## thermal ALD of PtSi on Si-terminated PtSi(011) (axes b < a < c) from Pt(CH2CHCH2)2, then SiCl4, then H2, doses: 10 Pa for 2 s then 100 Pa for 10 s then 100 Pa for 10 s, with 5 s purges
a mean-field microkinetic model on RPBE//rev-vdW-DF2 (worse than guessing on published processes) results
remark: this model missed its lab check; growth from the precursor alone may be false; the model has no sink for the precursor's carbon, so any that stays limits growth; saturation is unsure, as dense layers rebuild the surface; no growth of PtSi, with solid C favoured; that may be false, as this functional puts deposition too far uphill; not yet steady
net Pt growth per cycle (200 °C): 0.00 atoms/nm²
net Si growth per cycle (200 °C): 0.00 atoms/nm²